DFT results

Task: estimate the DFT-r2SCAN result for SnCr3N(110) in P-4m2 (top layer 2 Cr, then CrSnN and, on the other side, top layer CrSnN, then 2 Cr).
Answer: γ_avg 1.49 J m-2 and average of the principal surface stresses (mean of both faces, tension positive) 1.2 N/m

Task: estimate the DFT-r2SCAN result for Ta4Ba3O12(100) in Im-3m (top layer Ba3O4, then Ta4O8 and, on the other side, top layer Ta4O8, then Ba3O4).
Answer: γ_avg 1.15 J m-2 and average of the principal surface stresses (mean of both faces, tension positive) 2.4 N/m

Task: estimate the DFT-r2SCAN result for Ti5TlSe8(100) in C2/m (top layer Se, then Ti and, on the other side, top layer Se, then TlTi).
Answer: γ_avg 0.58 J m-2 and average of the principal surface stresses (mean of both faces, tension positive) 0.1 N/m

Task: estimate the DFT-r2SCAN result for NbAuS2(10-11) in P-6m2 (top layer a half layer of S, then S and Nb and, on the other side, top layer a half layer of S, then Au).
Answer: γ_avg 1.11 J m-2 and average of the principal surface stresses (mean of both faces, tension positive) 1.4 N/m

Task: estimate the DFT-r2SCAN result for Sn6Ru4Y(101) in I-42m (top layer Ru, then Sn).
Answer: γ_avg 1.53 J m-2 and average of the principal surface stresses (mean of both faces, tension positive) 0.1 N/m

Task: estimate the DFT-r2SCAN result for MgSc2Si2(110) in P4/mbm (top layer 2 Mg, then Sc and, on the other side, top layer Sc, then Si).
Answer: γ_avg 1.60 J m-2 and average of the principal surface stresses (mean of both faces, tension positive) 1.1 N/m

Q: What does DFT-r2SCAN give for perovskite strontium chromite(100) (top layer SrO, then CrO2 and, on the other side, top layer CrO2, then SrO)?
A: The γ_avg is 0.93 J m-2 and the average of the principal surface stresses (mean of both faces, tension positive) is 0.3 N/m.

Q: What does DFT-r2SCAN give for the (110) surface of Er5Au2Sb in I4/mcm (ending in Er2Sb2 over 2 Er and, on the other side, ending in 2 Er over Au)?
A: The γ_avg is 1.22 J m-2 and the average of the principal surface stresses (mean of both faces, tension positive) is 1.5 N/m.

Task: estimate the DFT-r2SCAN result for Ga2ZnIrSc4(10-11) in R-3m (top layer Sc, then Ga, Sc and Ir and, on the other side, top layer Zn, then Sc).
Answer: γ_avg 1.52 J m-2 and average of the principal surface stresses (mean of both faces, tension positive) 1.3 N/m

Q: What does DFT-r2SCAN give for Y4C7(010) in P21/c (top layer a half layer of Y, then C)?
A: The γ_avg is 2.03 J m-2 and the average of the principal surface stresses (mean of both faces, tension positive) is -0.4 N/m.

Q: What does DFT-r2SCAN give for ThGeSe(101) in I4/mmm (top layer Se, then Th and, on the other side, top layer Ge, then Se)?
A: The γ_avg is 1.13 J m-2 and the average of the principal surface stresses (mean of both faces, tension positive) is 1.5 N/m.

Q: What does DFT-r2SCAN give for ferroelectric barium aluminate(10-11) (top layer O, then 2 O and, on the other side, top layer 3 O, then Al)?
A: The γ_avg is 1.49 J m-2, the E − E_VBM of occupied surface states is 1.18 eV, the energy of the lowest unoccupied surface state below the CBM is 0.49 eV and the average of the principal surface stresses (mean of both faces, tension positive) is 0.9 N/m.

Task: estimate the DFT-r2SCAN result for the (001) surface of HfTi2Pt4Sb4 in I-42m (ending in half a plane of Pt over Sb and, on the other side, ending in half a plane of Pt over HfSb2).
Answer: γ_avg 1.52 J m-2 and average of the principal surface stresses (mean of both faces, tension positive) 1.1 N/m

Task: estimate the r2SCAN+rVV10 result for Na(CH4ON2)Cl·H2O(20-1) in C2 (top layer H, then O, H and H and, on the other side, top layer H, then HCl).
Answer: γ_avg 0.29 J m-2, E − E_VBM of occupied surface states 0.26 eV and average of the principal surface stresses (mean of both faces, tension positive) 0.2 N/m

Task: estimate the DFT-r2SCAN result for NbBa2O4(101) in I4/mmm (top layer O, then Ba and, on the other side, top layer Ba, then O).
Answer: γ_avg 0.92 J m-2 and average of the principal surface stresses (mean of both faces, tension positive) 1.5 N/m

Task: estimate the r2SCAN+rVV10 result for In2Sr5P6(100) in Pbam (top layer P, then Sr and, on the other side, top layer Sr, then P and P).
Answer: γ_avg 1.20 J m-2 and average of the principal surface stresses (mean of both faces, tension positive) 0.0 N/m

Task: estimate the r2SCAN+rVV10 result for the (110) surface of C14H16N2O8Zn in P-1 (ending in H over 2 H, H (out of 3 H) and C and, on the other side, ending in 2 H (out of 3 H) over H).
Answer: γ_avg 0.22 J m-2 and average of the principal surface stresses (mean of both faces, tension positive) 0.1 N/m

Task: estimate the DFT-r2SCAN result for Ti4ON3(210) in Pm-3m (top layer TiN (out of Ti2ON), then Ti2N2 and, on the other side, top layer TiO (out of Ti2ON), then Ti2N2).
Answer: γ_avg 2.15 J m-2 and average of the principal surface stresses (mean of both faces, tension positive) 2.4 N/m

Q: What does DFT-r2SCAN give for the (0001) surface of Rh6Sn4B in P63/mmc (ending in 3 Rh over Sn and, on the other side, ending in 2 Sn over 3 Rh)?
A: The γ_avg is 1.55 J m-2 and the average of the principal surface stresses (mean of both faces, tension positive) is 1.4 N/m.

Task: estimate the DFT-r2SCAN result for SnZnZr6(100) in Pm-3 (top layer a half layer of Zr, then Zr2Zn and, on the other side, top layer a half layer of Zr, then Zr2Sn).
Answer: γ_avg 1.70 J m-2 and average of the principal surface stresses (mean of both faces, tension positive) 1.6 N/m

Task: estimate the DFT-r2SCAN result for the (10-10) surface of Y2Ni12P7 in P-6 (ending in NiP over Ni and, on the other side, ending in Ni over P and Y).
Answer: γ_avg 1.36 J m-2 and average of the principal surface stresses (mean of both faces, tension positive) 1.2 N/m

Q: What does DFT-r2SCAN give for the (103) surface of Sc4BBi2 in I4/mmm (ending in Sc over ScB and, on the other side, ending in Bi over Sc)?
A: The γ_avg is 1.14 J m-2 and the average of the principal surface stresses (mean of both faces, tension positive) is 0.8 N/m.

Q: What does r2SCAN+rVV10 give for BiGa4As3(011) in Amm2 (top layer a half layer of Ga, then Ga and 2 As and, on the other side, top layer a half layer of Ga, then BiAs)?
A: The γ_avg is 0.81 J m-2 and the average of the principal surface stresses (mean of both faces, tension positive) is 1.2 N/m.

Q: What does DFT-r2SCAN give for Mo3Dy2Si4(001) in P21/c (top layer Mo, then Dy and, on the other side, top layer Dy, then 2 Si)?
A: The γ_avg is 2.22 J m-2 and the average of the principal surface stresses (mean of both faces, tension positive) is 2.2 N/m.